DFT results

Formula; Space group; System; Method; a-axis length [Å]; Cell length c [Å]; Density [g/cm3]; Mean nearest-neighbour (NN) spacing [Å]; Shortest Co nearest-neighbour distance [Å]; First-shell Co bond distance (max.) [Å]
Fe2Co3Ni3; No. 115; +1% biaxial strain in the (001) plane; LDA; 3.497; 6.725; 9.382; 2.418; 2.417; 2.473